Simulation summary

At the r²SCAN+rVV10 level, Ag<sub>2</sub>MnS<sub>6</sub>Sb<sub>2</sub> (space group C2/m) shows a formation energy from the elements of -0.43 eV/atom. At the OFR2 level, InMoSe<sub>3</sub>W<sub>2</sub> (space group P2<sub>1</sub>/m) (remark: doubtful: it includes the strain energy of another functional's geometry) shows a formation energy from the elements of -0.34 eV/atom. According to DFT (PBEsol), MgTi<sub>3</sub> (space group Pm-3m) has a formation energy from the elements of 0.16 eV/atom. According to rev-vdW-DF2, In<sub>2</sub>SSe (space group R3m) has a formation energy from the elements of -0.54 eV/atom. According to r2SCAN meta-GGA, Co<sub>3</sub>Si<sub>2</sub> (space group P4/mmm) has a formation energy from the elements of -0.31 eV/atom. According to MACE-MPA-0 (machine-learned potential), IrCoSi4 (space group R-3m) has a formation energy from the elements of -0.48 eV/atom. At the DFT (PBEsol) level, Cd<sub>3</sub>Hg<sub>2</sub>SSe<sub>4</sub> (space group R3m) shows a formation energy from the elements of -0.42 eV/atom. According to PET-OMat-S (machine-learned potential), AuZn<sub>5</sub> (space group P2<sub>1</sub>/m) has a formation energy from the elements of -0.09 eV/atom. According to r2SCAN meta-GGA, Mg<sub>5</sub>SrTe<sub>6</sub> (space group C2/m) has a formation energy from the elements of -1.13 eV/atom. At the PET-OMat-S (machine-learned potential) level, CoHf<sub>3</sub>NiSi<sub>4</sub> (space group Cm) shows a formation energy from the elements of -0.76 eV/atom. According to r²SCAN-L, Pd<sub>2</sub>Pt<sub>5</sub>W (space group Fmmm) (remark: doubtful: it includes the strain energy of another functional's geometry) has a formation energy from the elements of -0.14 eV/atom. At the mBEEF level, MoS<sub>6</sub>W (space group P3m1) (remark: doubtful: it includes the strain energy of another functional's geometry) shows a formation energy from the elements of 0.00 eV/atom. At the SevenNet-0 (machine-learned potential) level, CrMoN<sub>3</sub>V (space group P3m1) shows a formation energy from the elements of -0.64 eV/atom. At the vdW-DF-C09 level, Na<sub>2</sub>Se<sub>4</sub>SiZn (space group I-42m) (remark: doubtful: it includes the strain energy of another functional's geometry) shows a formation energy from the elements of -0.72 eV/atom. According to mBEEF, Sc<sub>8</sub>Si (space group I4/mmm) has a formation energy from the elements of -0.07 eV/atom. According to r2SCAN meta-GGA, Cd<sub>5</sub>Mg<sub>3</sub>Se<sub>6</sub>Te<sub>2</sub> (space group R3m) has a formation energy from the elements of -0.95 eV/atom.